Calculated properties

hafnon (hafnium(IV) silicate)
functional: DFT-HSE06
calculated direct band gap: 7.68 eV

bismuth zinc oxide (BiZnO3) (space group R3, #146)
functional: DFT-HSE06
calculated direct band gap: 2.46 eV
theoretical density: 8.33 g/cm^3
energy relative to the most stable decomposition products: 89 meV per atom

cesium manganese nitride (CsMnN2) (space group Cmce, #64)
functional: DFT-r2SCAN
theoretical density: 4.73 g/cm^3
energy relative to the most stable decomposition products: 38 meV per atom
cohesive energy: 3.74 eV per atom
density of states at the Fermi level: 0.24 per eV per atom

caesium astatide(110) (space group Pm-3m, #221)
functional: r2SCAN+rVV10
semilocal electron affinity χ = E_vac − EC: 1.57 eV
VBM depth below vacuum (semi-local functional): 5.14 eV

neodymium silver chloride (NdAgCl4) (space group P3, #143)
functional: r2SCAN+rVV10
formation energy per atom: -2.05 eV per atom

Ta-Re compound Ta3Re (space group Immm, #71), H_i defect
functional: DFT-PBEsol
binding energy of a single interstitial H atom: 0.12 eV
excess volume of the cell with one added H atom over the pristine cell: 2.9 Å³
change in total magnetic moment of the cell on adding one H atom: 0.00 μ_B

Ba3(O2)4 (space group P21/m, #11)
functional: DFT-r2SCAN
remark: the magnetic order is undecided
net spin moment: 0.18 μB per atom

strontium scandium aluminum nitride (Sr3ScAlN4) (space group Pnna, #52)
functional: DFT-r2SCAN
cell volume per atom: 16.9 Å³ per atom

Mg4As2O (space group I4/mmm)
functional: DFT-HSE06
calculated direct band gap: 2.25 eV
calculated energy gap including spin-orbit interaction: 1.80 eV

Nb3B4 (space group Immm), (112) surface
functional: DFT-r2SCAN
surface energy per unit area: 2.78 J/m2

HfZr3N4 (space group Pm-3m)
functional: DFT-PBEsol
theoretical density: 9.02 g/cm^3
energy relative to the most stable decomposition products: 21 meV per atom
density of states at the Fermi level: 0.32 per eV per atom

Co2Fe3(BO3)5 (space group C2/c, #15)
functional: r2SCAN+U
cell volume per atom: 8.9 Å³ per atom